First-principles data

crystal, case, method, remark, electron affinity χ [eV]
MoSTe, "sheet, +2% equibiaxial in-plane strain", DFT (r2SCAN), doubtful, 3.77